First-principles data

RbHg₂BO₃F₂ [R32] by SevenNet-l3i5 (machine-learned potential) (remark: without LO-TO splitting) -> highest phonon wavenumber at q = 0 (without LO–TO splitting) 1196 cm^-1
Al₂NP [P3m1], at 20 GPa by DFT-PBE (remark: without LO-TO splitting) -> highest phonon wavenumber at q = 0 (without LO–TO splitting) 799 cm^-1
In₂ZrN₂S₂ [P6̄m2] by MACE-MPA-0 (machine-learned potential) (remark: without LO-TO splitting) -> highest phonon wavenumber at q = 0 (without LO–TO splitting) 569 cm^-1
InGaPSb [Pmm2] by DFT-PBE (remark: without LO-TO splitting) -> highest phonon wavenumber at q = 0 (without LO–TO splitting) 288 cm^-1
TaTe2, sheet by DFT-PBE (remark: without LO-TO splitting) -> highest phonon wavenumber at q = 0 (without LO–TO splitting) 202 cm^-1
PdFe [Pm3̄m] by DFT-PBEsol (remark: not the ground state; without LO-TO splitting) -> highest phonon wavenumber at q = 0 (without LO–TO splitting) 180 cm^-1
Sc₂InAlO₆ [P6̄m2] by DFT-PBEsol (remark: without LO-TO splitting) -> highest phonon wavenumber at q = 0 (without LO–TO splitting) 773 cm^-1
KNaAl₂Te₄ [I422], +3% uniaxial strain along [001] by DFT-r2SCAN (remark: without LO-TO splitting) -> highest phonon wavenumber at q = 0 (without LO–TO splitting) 334 cm^-1